DFT results

[r2SCAN] SmMgPd (space group P-62m): total e–ph coupling constant = 0.56, relative contribution of the three lowest phonon branches to λ = 28 %, superconducting transition temperature neglecting 4f magnetic moments = 1.2 K, SC transition temperature including gap anisotropy in the absence of 4f moments = 1.3 K, McMillan superconducting critical temperature in the absence of 4f moments = 1.4 K, Allen-Dynes superconducting critical temperature in the absence of 4f moments = 1.4 K